DFT results

1. cobalt (Co) (Fm-3m), C adatom on the (111) surface, surface: vicinal (332) (unreconstructed), step: B (close-packed, triangular microfacet), terrace width: 11.3 Å, coverage: 1 C/7.3 Å of step, site: mid-terrace fcc hollow, coordination: 3 Co_terrace: PBEsol local magnetic moment on C 0.1 Bohr magnetons